First-principles data

With r2SCAN+U ΔSCF, scaled to measurement, we obtain for lanthanum yttriate (LaYO3) (Ibca, No. 73) a predicted lowest Ce³⁺ 4f → 5d excitation energy of 2.34 eV.

Calculations on Hf3NiPt2 (Cmcm) with r2SCAN yield an enthalpy of formation of -0.97 eV atom⁻¹.

With r2SCAN, we obtain for the (100) surface of Cd2Ta2O7 (Fd-3m) a specific surface energy of 1.95 J/m^2.

With r2SCAN+rVV10, we obtain for NaNbTe2 (R3m) a density ρ of 6.14 g/cc, an E_hull (compound itself excluded from the hull) of 12 meV per atom and a cohesive energy of 3.99 eV atom⁻¹.

Calculations on Li4SrO (Pmmm, No. 47) with r2SCAN yield a mean atomic volume of 20.4 Å³/atom.

Calculations on Os3As2S4 (P21/c, No. 14) with r2SCAN yield an enthalpy of formation of -0.40 eV atom⁻¹.

With r2SCAN, we obtain for TlSrPb3V3O12 (P-1) a bulk modulus B of 33 GPa.

With r2SCAN+U, we obtain for the Ca7BeMn8Te8O48 (001) surface (P1, No. 1) (remark: may be polar) a specific surface energy of 1.07 J/m^2.